r2SCAN run on FePtCu2 (I-4m2) finished: average volume per atom = 12.8 A^3/atom
HSE06 run on wurtzite-stannite Cu2FeSiSe4 (remark: not the ground state) finished: highest spin magnetic moment among all atomic sites = 3.469 Bohr magnetons
HSE06 run on AuCu3-type ScPd3 finished: density of states within about 0.4 eV of the Fermi energy = 0.414 states/eV per atom
LDA run on monoclinic Ge4SSe2Te (Pm) finished: harmonic mean of the directional hole effective masses = 0.317 mₑ
revPBE0 run on SrPb5Te6 (C2/m), -1.5% biaxial strain in the (001) plane finished: calculated direct band gap = 2.141 eV
PBEsol run on monoclinic TiMoSe4 (Cm) (remark: doubtful: it includes the strain energy of another functional's geometry) finished: formation energy = -0.81 eV/atom
PBEsol+SOC run on tetragonal RbCuMnTe2 (I-4m2) finished: net spin moment = 1.00 μB/atom
SevenNet-l3i5 (machine-learned potential) run on tetragonal Fe5GaAl4 (P4/mmm) finished: lowest zone-center optical phonon frequency (negative if imaginary) = 94.32 cm⁻¹